Relaxed structures from a DFT study of a regular Si-O bond near the interface of SiO2 on Si0.75Ge0.25(001) strained to Si

They can include metastable forms and reference structures, such as a clean host or a free molecule. Learned potentials proposed many of the starting structures, and made any amorphous part.

A reaction's end (ClGe20H7O69Si113), relaxed in r2SCAN:
210
Lattice="10.8886 0 0 0 10.8886 0 0.5327 0.1803 30.2467" pbc="T T T"
O 2.816 8.211 0.135
O 8.334 2.719 0.245
Si 4.411 4.121 0.648
Si 1.656 7.117 0.582
Si 3.938 9.333 0.609
Si 1.277 1.315 0.72
Si 7.455 7.391 0.748
Si 9.145 9.113 0.735
Si 7.257 1.578 0.763
Si 9.443 3.798 0.828
Si 2.813 5.43 1.835
Si 5.582 8.219 1.926
Si 2.827 0.052 1.952
Si 8.321 5.538 1.957
Si 0.098 8.214 1.956
Si 5.69 2.776 2.057
Si 8.299 10.859 2.086
Si 0.053 2.645 2.181
Si 4.208 6.789 3.244
Si 4.216 1.409 3.315
Si 1.508 4.096 3.319
Si 1.475 9.565 3.328
Si 7.007 4.162 3.39
Si 9.703 6.816 3.364
Si 6.854 9.562 3.395
Si 9.622 1.291 3.505
Si 2.872 8.181 4.638
Si 2.88 2.77 4.698
Ge 5.537 5.457 4.727
Si 8.298 8.196 4.696
Ge 5.509 0.029 4.778
Si 8.316 2.763 4.767
Ge 0.141 5.427 4.755
Ge 0.13 10.831 4.825
Ge 1.525 1.402 6.135
Si 4.198 4.086 6.14
Ge 1.539 6.847 6.12
Ge 6.947 6.846 6.13
Si 4.155 9.505 6.126
Ge 6.933 1.417 6.161
Si 9.665 4.064 6.165
Si 9.614 9.485 6.172
Si 11.019 2.729 7.539
Si 5.55 2.761 7.536
Si 8.303 5.431 7.504
Si 2.875 5.452 7.521
Si 5.543 8.196 7.51
Si 11.003 8.163 7.519
Si 2.845 10.876 7.517
Si 8.294 10.89 7.528
Si 4.188 1.379 8.854
Si 9.643 1.371 8.896
Si 1.524 4.07 8.869
Si 6.949 4.087 8.887
Si 4.205 6.834 8.895
Si 9.651 6.791 8.862
Si 1.477 9.521 8.877
Si 6.917 9.534 8.872
Ge 11.018 5.408 10.24
Si 8.286 8.155 10.198
Ge 5.525 10.903 10.249
Si 2.879 2.732 10.251
Si 8.306 2.745 10.269
Ge 5.567 5.439 10.277
Si 2.848 8.201 10.262
Ge 10.991 10.864 10.285
Si 9.589 9.46 11.618
Ge 1.536 1.368 11.672
Ge 6.9 1.404 11.672
Si 4.209 4.063 11.672
Si 9.678 4.064 11.664
Ge 1.512 6.792 11.662
Ge 6.963 6.835 11.687
Si 4.166 9.564 11.67
Si 11.041 2.723 13.034
Si 8.361 5.43 13.041
Si 10.937 8.113 12.991
Si 5.53 8.224 13.004
Si 8.218 10.8 12.961
Si 5.542 2.772 13.114
Si 2.909 5.429 13.057
Si 2.855 10.889 13.126
Si 9.615 1.261 14.205
Si 1.434 9.399 14.324
Si 1.546 4.071 14.41
Si 7.021 4.107 14.416
Si 4.23 6.883 14.39
Si 6.859 9.527 14.421
Si 4.194 1.419 14.521
Si 9.635 6.809 14.471
Si 8.358 2.6 15.632
Si 10.891 10.733 15.556
Ge 5.84 5.708 15.735
Ge 11.012 5.385 15.821
Si 2.682 8.033 15.768
Si 8.236 8.194 15.795
Si 3.043 2.971 15.905
Ge 5.538 10.9 15.902
O 1.028 0.821 16.366
Si 10.036 3.544 16.94
Si 4.323 4.577 16.996
Si 3.886 9.568 17.038
Si 9.387 9.755 17.032
Si 7.277 1.151 17.123
Si 1.78 6.286 17.285
O 2.377 2.533 17.375
Si 0.836 2.004 17.459
O 3.33 5.791 17.502
Ge 6.887 7.156 17.48
O 8.353 10.895 17.616
H 2.993 10.499 17.785
H 9.473 3.895 18.249
O 5.074 3.95 18.294
O 10.018 9.026 18.387
O 6.855 2.002 18.455
O 1.243 7.489 18.608
Si 5.268 8.555 18.569
O 0.393 1.298 18.85
Cl 1.216 4.791 18.936
Si 6.344 3.39 19.105
O 9.57 6.495 19.131
O 7.555 4.479 19.195
Si 10.538 7.774 19.23
Si 7.988 6.043 19.362
H 1.826 7.315 19.376
O 5.871 9.829 19.445
O 4.63 7.54 19.714
Si 10.911 1.236 20.409
O 5.821 3.106 20.593
O 9.302 1.122 20.687
O 10.96 8.149 20.733
Si 5.584 10.389 20.945
O 4.63 0.797 21.039
O 7.776 6.373 20.958
O 0.678 10.75 20.998
O 0.609 2.541 21.123
O 3.236 2.987 21.272
Si 4.502 7.648 21.33
Si 4.701 2.358 21.476
O 7.005 10.822 21.563
O 2.98 7.171 21.667
Si 10.903 9.459 21.703
Si 8.548 0.25 21.838
O 4.833 9.184 21.751
Si 1.783 3.272 21.944
O 1.504 4.885 21.923
O 9.33 9.723 21.968
O 5.514 6.683 22.122
Si 7.013 6.141 22.38
Si 2.342 6.043 22.658
O 6.988 4.584 22.848
O 5.224 2.559 23.002
O 0.8 9.162 23.067
O 8.682 1.032 23.235
O 1.696 2.648 23.43
O 3.564 5.286 23.388
O 7.67 7.003 23.588
Si 6.224 3.533 23.832
O 1.455 6.747 23.799
H 2.131 3.107 24.155
Si 0.669 8.075 24.257
O 10.022 7.69 24.454
Si 8.095 1.244 24.716
O 7.226 2.606 24.692
O 5.392 4.386 24.93
Si 3.972 5.138 24.934
Si 8.564 7.23 24.921
O 7.197 10.834 25.138
O 2.788 4.221 25.568
O 4.077 6.593 25.609
O 1.269 8.669 25.613
O 9.354 1.455 25.71
O 8.675 5.828 25.739
O 7.979 8.405 25.881
O 5.456 8.857 25.965
Si 6.902 9.59 26.146
H 2.825 10.617 26.069
O 0.767 2.722 26.396
Si 4.563 7.7 26.686
Si 2.146 9.482 26.704
Si 10.16 2.257 26.854
Si 2.045 3.592 26.862
O 9.343 3.623 27.188
Si 8.955 5.202 27.209
O 3.259 8.44 27.298
O 3.117 2.634 27.594
O 6.95 10.223 27.643
O 5.266 4.2 27.667
O 1.64 4.818 27.82
O 5.421 6.883 27.804
O 10.181 6.044 27.887
O 1.152 10.036 27.852
O 5.387 1.484 27.963
O 10.334 1.213 28.087
O 7.603 5.37 28.07
Si 4.572 2.848 28.26
Si 6.023 5.477 28.352
Si 6.163 0.264 28.712
Si 0.571 5.564 28.772
Si 11.01 10.815 28.823
O 9.91 9.766 29.4
O 1.362 6.774 29.495
O 5.105 10.218 29.512
H 7.71 7.338 29.559
O 7.224 0.959 29.702
O 4.429 3.13 29.849
O 10.902 4.488 29.831
H 2.338 2.416 29.957
O 5.774 5.382 29.957
O 0.883 0.411 30.157

A reaction's end (ClGe20H7O69Si113), relaxed in r2SCAN:
210
Lattice="10.8886 0 0 0 10.8886 0 0.5327 0.1803 30.2467" pbc="T T T"
O 2.824 8.195 0.149
O 8.339 2.707 0.242
Si 4.399 4.113 0.642
Si 1.664 7.101 0.59
Si 3.946 9.317 0.623
Si 1.289 1.276 0.705
Si 9.151 9.1 0.745
Si 7.258 1.565 0.752
Si 9.454 3.776 0.831
Si 7.462 7.376 0.756
Si 2.814 5.415 1.847
Si 5.59 8.203 1.936
Si 2.839 0.041 1.963
Si 5.694 2.77 2.046
Si 8.334 5.523 1.96
Si 0.106 8.204 1.962
Si 8.3 10.85 2.087
Si 0.058 2.607 2.174
Si 4.228 1.405 3.317
Si 1.508 4.071 3.317
Si 4.214 6.776 3.252
Si 1.483 9.555 3.336
Si 7.012 4.151 3.39
Si 9.712 6.806 3.369
Si 6.862 9.551 3.399
Si 9.623 1.277 3.512
Si 2.884 8.175 4.646
Si 2.89 2.762 4.703
Ge 5.547 5.449 4.735
Si 8.31 8.19 4.701
Si 8.325 2.758 4.772
Ge 0.151 5.413 4.755
Ge 0.138 10.823 4.833
Ge 5.523 10.914 4.779
Ge 1.534 1.398 6.143
Si 4.205 4.081 6.148
Ge 1.55 6.837 6.122
Ge 6.959 6.843 6.136
Si 4.172 9.503 6.129
Ge 6.945 1.412 6.167
Si 9.676 4.061 6.172
Si 9.624 9.479 6.181
Si 0.143 2.731 7.549
Si 5.564 2.76 7.54
Si 8.319 5.434 7.511
Si 2.885 5.451 7.532
Si 5.561 8.199 7.518
Si 11.02 8.158 7.522
Si 2.865 10.877 7.519
Si 8.309 10.89 7.537
Si 4.202 1.384 8.862
Si 9.656 1.375 8.907
Si 1.529 4.075 8.887
Si 6.966 4.087 8.888
Si 4.222 6.836 8.899
Si 9.668 6.794 8.872
Si 1.5 9.518 8.873
Si 6.934 9.54 8.886
Si 8.315 8.168 10.21
Si 2.901 2.745 10.261
Si 8.317 2.752 10.282
Ge 5.591 5.443 10.277
Ge 11.02 5.412 10.266
Si 2.867 8.204 10.265
Ge 5.543 10.916 10.262
Ge 11.026 10.87 10.277
Si 9.637 9.478 11.62
Ge 1.553 1.383 11.675
Ge 6.91 1.424 11.695
Si 4.237 4.074 11.681
Si 9.671 4.071 11.697
Ge 1.534 6.798 11.67
Ge 6.992 6.835 11.683
Si 4.18 9.574 11.672
Si 8.274 10.834 12.948
Si 11.06 2.734 13.044
Si 10.966 8.119 13.005
Si 5.567 8.235 12.98
Si 2.93 5.432 13.063
Si 8.35 5.44 13.089
Si 2.88 10.916 13.129
Si 5.552 2.796 13.154
Si 9.631 1.301 14.24
Si 1.446 9.448 14.321
Si 1.575 4.065 14.418
Si 4.278 6.887 14.366
Si 6.939 9.523 14.361
Si 6.988 4.151 14.501
Si 9.67 6.808 14.485
Si 4.206 1.431 14.555
Si 10.908 10.764 15.584
Si 8.397 2.67 15.687
Si 2.837 8.174 15.705
Ge 11.105 5.43 15.823
Ge 5.771 5.75 15.85
Si 8.278 8.211 15.777
Ge 5.673 10.922 15.807
Si 3.028 2.969 15.967
O 1.051 0.888 16.355
Si 10.083 3.637 16.983
Si 4.072 9.653 17.003
Si 7.318 1.178 17.123
Si 4.2 4.618 17.091
Si 1.816 6.603 17.137
Si 9.408 9.761 17.056
Si 0.798 2.019 17.485
O 2.311 2.632 17.467
Ge 6.949 7.2 17.498
H 3.175 10.734 17.461
O 8.381 10.918 17.635
O 3.024 5.629 17.666
H 9.62 4.012 18.33
O 6.775 2.018 18.414
O 4.999 4 18.365
O 9.983 8.957 18.367
O 1.118 7.241 18.493
Si 5.385 8.631 18.628
O 11.172 1.258 18.822
Si 6.296 3.399 19.108
O 7.526 4.467 19.16
O 9.59 6.408 19.173
Si 10.589 7.689 19.17
Si 8.002 6.018 19.375
H 2.258 8.506 19.376
O 5.951 9.925 19.489
O 4.885 7.549 19.777
Cl 2.631 9.656 19.839
Si 10.807 1.358 20.394
O 5.805 3.077 20.598
O 9.204 1.319 20.703
O 10.935 8.216 20.66
O 0.578 2.731 20.902
O 7.775 6.317 20.969
Si 5.602 10.466 20.985
O 4.537 0.795 21.051
O 0.499 10.928 21.133
O 3.199 3.006 21.227
Si 4.644 7.69 21.384
Si 4.651 2.361 21.469
O 6.936 0.205 21.618
O 1.587 5.047 21.624
Si 10.77 9.512 21.628
O 3.113 7.278 21.706
Si 8.509 0.36 21.828
Si 1.734 3.424 21.788
O 5.035 9.203 21.834
O 9.173 9.767 21.778
O 5.569 6.675 22.229
Si 7.062 6.1 22.415
Si 2.363 6.124 22.549
O 7.008 4.538 22.866
O 5.152 2.574 22.998
O 0.589 9.204 23.032
O 8.762 0.996 23.285
O 1.468 2.904 23.291
O 3.472 5.261 23.351
O 1.388 6.784 23.643
O 7.793 6.946 23.589
Si 6.19 3.507 23.826
H 1.951 3.286 24.031
Si 0.656 8.105 24.205
O 10.073 7.678 24.645
Si 8.085 1.211 24.73
O 7.17 2.544 24.674
O 5.352 4.39 24.896
Si 3.921 5.127 24.887
Si 8.592 7.19 24.975
O 7.197 10.787 25.127
O 2.754 4.199 25.539
O 1.426 8.727 25.462
O 4.029 6.579 25.573
O 9.3 1.447 25.769
O 8.665 5.779 25.782
O 7.936 8.35 25.906
O 5.426 8.838 25.943
Si 6.877 9.555 26.14
H 2.887 10.66 26.173
O 0.747 2.7 26.391
Si 4.537 7.671 26.656
Si 2.174 9.482 26.676
Si 2.027 3.576 26.842
Si 10.149 2.238 26.886
O 9.348 3.604 27.254
Si 8.95 5.178 27.257
O 3.246 8.411 27.297
O 3.103 2.63 27.585
O 6.922 10.198 27.635
O 5.271 4.171 27.659
O 1.622 4.808 27.797
O 5.41 6.85 27.759
O 1.09 9.963 27.781
O 10.167 6.035 27.934
O 5.366 1.462 27.969
O 10.353 1.193 28.113
O 7.594 5.348 28.112
Si 4.558 2.832 28.255
Si 6.007 5.459 28.343
Si 6.155 0.246 28.71
Si 0.577 5.546 28.781
Si 11.024 10.77 28.805
O 9.915 9.748 29.411
O 1.379 6.75 29.504
O 5.108 10.205 29.528
H 7.711 7.329 29.567
O 7.226 0.947 29.689
O 4.416 3.122 29.845
O 10.932 4.462 29.847
O 5.733 5.389 29.946
H 2.335 2.401 29.958
O 0.962 0.337 30.114

A reaction's end (ClGe20H7O69Si113), relaxed in r2SCAN:
210
Lattice="10.8886 0 0 0 10.8886 0 0.5327 0.1803 30.2467" pbc="T T T"
O 8.343 2.714 0.249
O 2.83 8.2 0.154
Si 4.402 4.128 0.634
Si 1.668 7.11 0.596
Si 3.949 9.323 0.631
Si 1.29 1.279 0.707
Si 9.151 9.106 0.745
Si 7.26 1.574 0.758
Si 9.455 3.786 0.838
Si 7.465 7.38 0.759
Si 2.821 5.423 1.849
Si 5.595 8.206 1.94
Si 2.838 0.042 1.968
Si 5.692 2.778 2.043
Si 8.334 5.528 1.968
Si 0.107 8.209 1.965
Si 8.303 10.855 2.088
Si 0.066 2.615 2.174
Si 4.232 1.406 3.317
Si 1.519 4.074 3.318
Si 4.221 6.777 3.257
Si 1.486 9.554 3.342
Si 7.014 4.15 3.393
Si 9.718 6.807 3.372
Si 6.87 9.552 3.402
Si 9.633 1.278 3.511
Si 2.896 2.76 4.705
Ge 5.552 5.447 4.74
Si 2.89 8.173 4.651
Si 8.316 8.188 4.703
Si 8.331 2.755 4.772
Ge 0.159 5.412 4.755
Ge 0.142 10.822 4.837
Ge 5.528 10.913 4.779
Ge 1.544 1.393 6.144
Ge 1.559 6.829 6.125
Ge 6.969 6.838 6.138
Si 4.181 9.5 6.131
Ge 6.954 1.406 6.168
Si 4.214 4.074 6.151
Si 9.686 4.056 6.171
Si 9.631 9.473 6.185
Si 0.152 2.724 7.55
Si 5.573 2.752 7.543
Si 2.893 5.44 7.535
Si 8.33 5.427 7.512
Si 0.139 8.147 7.524
Si 5.57 8.193 7.52
Si 2.874 10.871 7.522
Si 8.316 10.882 7.539
Si 4.214 1.374 8.868
Si 9.667 1.363 8.906
Si 1.542 4.061 8.891
Si 6.981 4.076 8.887
Si 4.233 6.825 8.898
Si 9.679 6.782 8.878
Si 1.509 9.506 8.87
Si 6.943 9.53 8.891
Si 8.327 8.158 10.215
Si 2.912 2.73 10.27
Si 8.329 2.738 10.282
Ge 5.607 5.433 10.272
Ge 11.033 5.393 10.27
Si 2.876 8.19 10.262
Ge 5.552 10.902 10.269
Ge 11.035 10.854 10.274
Si 9.647 9.47 11.625
Ge 1.567 1.35 11.677
Ge 6.925 1.409 11.697
Si 9.691 4.042 11.701
Si 4.259 4.065 11.679
Ge 1.547 6.783 11.669
Ge 7.004 6.822 11.685
Si 4.186 9.553 11.673
Si 10.978 8.104 13.002
Si 5.575 8.222 12.982
Si 8.283 10.821 12.961
Si 11.07 2.687 13.05
Si 2.955 5.426 13.057
Si 8.369 5.419 13.077
Si 2.886 10.881 13.141
Si 5.567 2.778 13.153
Si 9.648 1.258 14.277
Si 1.446 9.413 14.347
Si 1.618 4.021 14.381
Si 4.292 6.883 14.383
Si 6.94 9.509 14.366
Si 4.229 1.395 14.549
Si 7.013 4.134 14.489
Si 9.675 6.797 14.472
Si 10.92 10.71 15.644
Si 8.413 2.662 15.695
Ge 11.149 5.403 15.745
Si 2.867 8.189 15.749
Ge 5.816 5.739 15.833
Si 8.277 8.197 15.772
Ge 5.689 10.91 15.832
Si 3.063 2.932 15.952
O 1.076 0.874 16.34
Si 10.124 3.638 16.951
Si 7.337 1.181 17.144
Si 4.284 4.555 17.057
Si 1.891 6.513 17.088
Si 4.074 9.685 17.061
Si 9.387 9.718 17.105
Si 0.823 2.005 17.469
O 2.333 2.623 17.453
Ge 6.971 7.175 17.515
O 3.091 5.552 17.627
H 3.293 10.808 17.628
O 8.386 10.912 17.644
O 5.08 3.976 18.348
H 9.704 4.084 18.298
O 9.724 8.816 18.434
O 6.846 2.016 18.459
O 0.953 6.554 18.611
Si 5.379 8.601 18.621
Cl 1.571 9.095 18.63
O 11.175 1.257 18.799
H 0.556 5.678 18.78
Si 6.372 3.413 19.13
O 7.598 4.481 19.188
Si 10.678 7.766 19.244
O 9.607 6.451 19.333
Si 8.036 6.049 19.43
O 5.974 9.882 19.482
O 4.764 7.572 19.755
Si 10.887 1.278 20.386
O 5.861 3.124 20.62
O 9.292 1.233 20.734
O 10.922 8.137 20.806
O 0.652 2.653 20.903
O 4.619 0.827 20.996
O 7.677 6.358 20.996
Si 5.623 10.452 20.964
O 0.64 10.829 21.049
O 3.252 3.025 21.228
Si 4.538 7.714 21.361
Si 4.704 2.377 21.462
O 1.573 5.012 21.599
O 6.997 10.966 21.616
O 3.006 7.311 21.693
Si 10.879 9.491 21.701
Si 1.775 3.393 21.788
O 4.904 9.242 21.778
Si 8.554 0.331 21.877
O 9.303 9.789 21.956
O 5.469 6.716 22.22
Si 6.961 6.143 22.433
Si 2.303 6.121 22.531
O 6.942 4.582 22.889
O 5.18 2.552 23.004
O 0.753 9.231 23.094
O 8.701 1.084 23.291
O 1.516 2.881 23.294
O 3.437 5.291 23.336
O 1.309 6.729 23.64
O 7.648 6.99 23.632
Si 6.161 3.529 23.852
H 1.967 3.292 24.04
Si 0.631 8.076 24.213
O 9.984 7.743 24.484
O 7.148 2.601 24.732
Si 8.055 1.259 24.753
O 5.288 4.398 24.903
Si 3.875 5.163 24.877
Si 8.548 7.234 24.952
O 7.176 10.825 25.138
O 2.702 4.245 25.53
O 4.002 6.615 25.561
O 1.318 8.566 25.574
O 9.284 1.47 25.781
O 8.697 5.83 25.765
O 7.944 8.39 25.922
O 5.426 8.855 25.942
H 2.776 10.589 26.028
Si 6.87 9.584 26.147
O 0.738 2.71 26.399
Si 4.529 7.694 26.652
Si 2.121 9.445 26.668
Si 2.015 3.595 26.84
Si 10.137 2.261 26.894
O 9.347 3.639 27.246
Si 8.958 5.216 27.241
O 3.249 8.444 27.305
O 3.112 2.653 27.556
O 6.916 10.216 27.644
O 5.288 4.179 27.654
O 1.62 4.813 27.815
O 5.393 6.859 27.751
O 1.092 9.997 27.79
O 10.174 6.062 27.934
O 5.357 1.472 27.976
O 10.339 1.215 28.123
O 7.595 5.391 28.084
Si 4.558 2.85 28.246
Si 6.01 5.476 28.333
Si 6.15 0.262 28.719
Si 0.575 5.563 28.788
Si 11.012 10.79 28.811
O 9.908 9.756 29.41
O 1.382 6.764 29.509
O 5.109 10.217 29.541
H 7.715 7.331 29.571
O 7.226 0.963 29.693
O 4.403 3.147 29.834
H 2.344 2.386 29.947
O 10.922 4.483 29.853
O 5.745 5.399 29.938
O 0.94 0.349 30.129

A reaction's end (ClGe20H7O69Si113), relaxed in r2SCAN:
210
Lattice="10.8886 0 0 0 10.8886 0 0.5327 0.1803 30.2467" pbc="T T T"
O 2.807 8.213 0.135
O 8.323 2.722 0.246
Si 1.652 7.116 0.581
Si 3.932 9.335 0.606
Si 1.283 1.314 0.722
Si 4.423 4.104 0.673
Si 7.456 7.395 0.745
Si 9.15 9.115 0.738
Si 7.256 1.576 0.774
Si 9.438 3.796 0.825
Si 2.811 5.426 1.83
Si 5.579 8.221 1.919
Si 2.83 0.057 1.956
Si 8.319 5.542 1.954
Si 0.099 8.216 1.96
Si 5.696 2.769 2.082
Si 8.302 10.859 2.091
Si 0.044 2.639 2.177
Si 4.202 6.793 3.236
Si 4.211 1.41 3.326
Si 1.499 4.096 3.311
Si 1.471 9.573 3.328
Si 7.007 4.172 3.396
Si 9.697 6.821 3.363
Si 6.848 9.565 3.39
Si 9.615 1.296 3.51
Si 2.869 8.188 4.631
Si 2.87 2.777 4.696
Ge 0.135 5.429 4.749
Ge 5.529 5.467 4.726
Si 8.29 8.202 4.692
Ge 5.505 0.029 4.779
Si 8.312 2.772 4.77
Ge 0.125 10.838 4.827
Ge 1.514 1.415 6.137
Si 4.184 4.098 6.135
Ge 1.531 6.856 6.107
Ge 6.937 6.858 6.128
Si 4.146 9.512 6.123
Ge 6.923 1.427 6.155
Si 9.658 4.076 6.165
Si 9.602 9.495 6.168
Si 11.006 2.743 7.541
Si 5.538 2.774 7.525
Si 8.293 5.444 7.499
Si 2.859 5.467 7.514
Si 5.532 8.209 7.509
Si 10.995 8.17 7.505
Si 2.837 10.888 7.511
Si 8.283 10.904 7.522
Si 4.178 1.397 8.845
Si 9.624 1.386 8.893
Si 1.502 4.095 8.867
Si 6.935 4.099 8.874
Si 4.189 6.848 8.887
Si 9.643 6.806 8.852
Si 1.463 9.532 8.862
Si 6.903 9.555 8.867
Si 2.866 2.757 10.232
Ge 10.992 5.425 10.248
Si 2.831 8.218 10.25
Si 8.283 8.178 10.181
Ge 5.514 10.928 10.247
Si 8.283 2.762 10.266
Ge 5.555 5.453 10.261
Ge 10.976 10.872 10.268
Ge 1.513 1.395 11.635
Si 9.574 9.483 11.614
Ge 6.881 1.43 11.683
Si 4.195 4.082 11.657
Si 9.638 4.082 11.671
Ge 1.49 6.821 11.656
Ge 6.961 6.852 11.652
Si 4.143 9.588 11.652
Si 11.014 2.726 13.008
Si 2.888 5.446 13.031
Si 10.909 8.133 12.994
Si 5.542 8.254 12.951
Si 8.213 10.829 12.964
Si 5.508 2.796 13.122
Si 8.315 5.457 13.051
Si 2.83 10.935 13.093
Si 9.606 1.285 14.227
Si 4.258 6.899 14.316
Si 1.385 9.488 14.289
Si 1.517 4.072 14.36
Si 6.956 4.149 14.44
Si 6.848 9.543 14.398
Si 4.153 1.437 14.523
Si 9.608 6.819 14.474
Si 8.334 2.651 15.621
Si 2.793 8.193 15.61
Si 10.859 10.76 15.622
Ge 11.042 5.406 15.772
Ge 5.762 5.749 15.784
Si 8.211 8.224 15.789
Si 2.985 2.998 15.892
Ge 5.532 10.923 15.87
O 0.988 0.837 16.462
Si 10.011 3.603 16.921
Si 4.175 4.645 17.004
Si 1.77 6.633 17.003
Si 7.238 1.198 17.091
Si 3.909 9.62 17.064
Si 9.332 9.769 17.085
O 2.295 2.647 17.389
Si 0.777 2.053 17.515
O 3.027 5.708 17.536
Ge 6.863 7.194 17.475
O 8.309 10.952 17.617
H 2.968 10.549 17.745
H 9.444 3.985 18.22
O 1.034 7.394 18.242
O 4.914 4.037 18.332
O 6.713 2.064 18.372
O 9.869 9.018 18.448
Si 5.249 8.547 18.601
O 0.385 1.417 18.947
O 9.54 6.419 19.04
Si 6.226 3.441 19.067
O 7.455 4.505 19.129
Si 10.572 7.688 19.073
Si 7.965 6.048 19.328
H 2.237 4.391 19.415
Cl 0.967 4.585 19.373
O 5.865 9.805 19.482
O 4.637 7.497 19.721
Si 10.912 1.151 20.489
O 5.762 3.114 20.564
O 11.011 8.002 20.595
O 9.298 1.029 20.735
O 7.795 6.349 20.933
O 0.671 10.607 20.902
Si 5.577 10.33 20.995
O 4.659 0.764 21.073
O 3.214 2.92 21.292
Si 4.478 7.586 21.338
O 0.616 2.335 21.395
Si 4.704 2.328 21.487
Si 10.914 9.283 21.574
O 7.004 10.719 21.638
O 2.999 7.025 21.71
O 4.77 9.136 21.759
O 9.336 9.549 21.859
Si 8.573 10.977 21.854
Si 1.821 3.108 22.128
O 5.55 6.675 22.123
O 1.518 4.716 22.177
Si 7.047 6.134 22.365
O 7.017 4.576 22.832
Si 2.393 5.942 22.761
O 5.253 2.55 22.996
O 0.801 9.009 22.953
O 8.788 0.795 23.284
O 3.665 5.223 23.447
O 1.931 2.436 23.587
O 7.727 6.989 23.568
Si 6.287 3.5 23.81
O 1.539 6.694 23.9
Si 0.713 8.039 24.236
H 2.342 2.95 24.29
O 10.077 7.641 24.508
O 7.337 2.549 24.577
Si 8.155 1.165 24.711
Si 8.595 7.208 24.92
O 5.487 4.303 24.971
Si 4.071 5.069 24.99
O 7.193 10.824 25.186
O 1.321 8.766 25.525
O 2.872 4.167 25.622
O 9.391 1.417 25.724
O 8.662 5.803 25.741
O 4.174 6.525 25.656
O 7.998 8.387 25.873
O 5.471 8.835 26.008
Si 6.919 9.564 26.175
H 2.91 10.632 26.151
O 0.785 2.726 26.415
Si 4.583 7.67 26.721
Si 2.175 9.485 26.692
Si 10.18 2.243 26.862
Si 2.07 3.576 26.897
O 9.344 3.601 27.185
Si 8.955 5.179 27.207
O 3.241 8.386 27.278
O 3.113 2.608 27.658
O 5.25 4.202 27.699
O 6.971 10.192 27.677
O 1.659 4.82 27.831
O 1.149 10.006 27.832
O 10.184 6.025 27.878
O 5.43 6.886 27.873
O 5.413 1.481 27.961
O 10.36 1.21 28.104
O 7.607 5.345 28.079
Si 4.584 2.832 28.287
Si 6.032 5.466 28.385
Si 6.171 0.252 28.719
Si 0.572 5.558 28.771
Si 11.035 10.8 28.818
O 9.926 9.766 29.406
O 1.347 6.774 29.501
O 5.089 10.221 29.507
H 7.715 7.341 29.555
O 7.218 0.946 29.724
O 10.9 4.48 29.829
O 4.463 3.098 29.88
H 2.339 2.44 29.98
O 5.804 5.357 29.99
O 0.932 0.389 30.142
